crystal, case, theory, remark, initial-state Bader charge of Mo (no core hole) [e], "Q_Bader of Mo (final state, incl. core-hole charge) [e]", highest minus lowest initial-state Mo 3d5/2 core-level shift (CLS) among like atoms [eV]
pristine Mo(110), "surface Mo atom (bonded to 10 Mo, and to O of the adsorbate; 0.1 Å above the adsorbate-free surface's top heavy atom; one of 6 alike) beside reacted H2O2 (split into 2 × OH (on Mo)), surface coverage 0.89 nm⁻²", r2SCAN on r2SCAN+rVV10 geometries, other products may be lower, 0.15, -0.27, 0.13